{"compound": "CrFe2GaC", "space_group": "P4/mmm", "method": "DFT (r2SCAN)", "density of states within about 0.4 eV of the Fermi energy [states/eV per atom]": 0.665, "near-EF spin polarization [%]": -30.29, "maximum phonon frequency at Γ (simulation cell) [cm⁻¹]": 711.5, "largest local spin magnetic moment μ_spin [Bohr magnetons]": 2.227}
{"compound": "ordered Mg₀.₈Zn₀.₂S₀.₆Se₀.₄", "space_group": "R3m, rhombohedral", "system": "+1% biaxial strain in the (0001) plane", "method": "SCAN0", "computed band-gap energy [eV]": 4.2}